Crystal & Symmetry & Theory & Magnetic moment [μB/atom] \\
\hline
CaV$_2$O$_6$ (calcium vanadium oxide) & Pmn2$_1$ & HSE06 & 0.00 \\
HfSnN2 & R-3m & r²SCAN+rVV10 & 0.00 \\
AgHgZnInSeS3 & P2221 & r²SCAN & 0.00 \\
stannite Cu$_2$CdGeSe$_4$ & - & HSE06 & 0.00 \\
YTa$_3$O$_6$ (yttrium tantalum oxide) & C2/m & r²SCAN & 0.00 \\
Ta$_3$N (tantalum nitride) & R-3c & r²SCAN & 0.00 \\
Ni1 S1 Se1 & F-43m & r²SCAN+rVV10 & 0.00 \\
Y4Zn3Ga & R-3m & r²SCAN & 0.00 \\
Se1 Si2 Te5 Tl4 & C2 & r²SCAN+rVV10 & 0.00 \\
LuIr$_3$Te$_2$ (lutetium iridium telluride) & P-3m1 & r²SCAN+D4 & 0.00 \\
Mo$_2$N (molybdenum nitride) & Cmcm & r²SCAN & 0.00 \\
TiMnB4 & P6/mmm & r²SCAN & 0.00 \\
chalcopyrite ZnGeSb2 & I-42d & r²SCAN+rVV10 & 0.00 \\
As1 Ca2 Se2 Y1 & Immm & r²SCAN+rVV10 & 0.00 \\
Sr2Y4Cu2Fe2O13 & C2/c & r²SCAN+U & 0.00 \\
Ga$_2$AlP$_3$ (gallium aluminum phosphide) & I-4m2 & r²SCAN & 0.00 \\